First-principles data

| crystal | symmetry | case | functional | ionization potential (IP) [eV] |
|---|---|---|---|---|
| Li2YO6I | R-3 | (11-20) slab, thickness t = 10.3 Å | LDA | 6.88 |
| BaCaCdSb2 | Cmc21 | (100) slab, thickness t = 9.4 Å | HSE12s | 3.98 |
| Rb2MgClBr3 | Immm | (100) slab, thickness t = 7.5 Å | PBEsol | 5.49 |
| Pb3Se2Te | P-3m1 | (11-20) slab, thickness t = 4.4 Å | r2SCAN | 4.97 |